DFT results

## amorphous InGaZnO4 (cooled at 3 K/ps), O atom (bonded to 3 In and 1 Zn; 3.29 Å from the defect) at an O vacancy holding two H (charge +2; as one H on metal and a hydroxyl; the missing O was bonded to 3 Ga; nearest metals Ga at 1.6 Å, Ga at 2.1 Å, Ga at 2.7 Å, Ga at 2.9 Å and In at 3.4 Å)
HSE06 on r2SCAN geometries results
remark: such values missed their lab check; a learned potential made the glass; includes a lasting rearrangement of the glass
quadrupole coupling C_Q of ¹⁷O: -2.00 MHz